Simulation summary

compound, symmetry, functional, remark, mixing energy relative to AlN and GaN in the Fm3̄m structure [meV/atom]
AlGa3N4, Pm-3m, CHGNet 0.3.0+D3(BJ) (machine-learned potential), -, 21.15
ordered Al₀.₅Ga₀.₅N, P4/mmm, HSE06 hybrid DFT, doubtful: it includes the strain energy of another functional's geometry, 37.36
ordered Al₀.₇₅Ga₀.₂₅N, Pm3̄m, DFT-LDA, doubtful: it includes the strain energy of another functional's geometry, 28.93